Crystal; Functional; Hole barrier from the first layer into the second [eV]; Calculated first layer's gap [eV]; Calculated second layer's gap [eV]
Si0.125Ge0.875/AlP0.8125Sb0.1875 interface grown on AlAs0.5P0.5(110); HSE06 + SOC; 1.08; 0.772; 1.54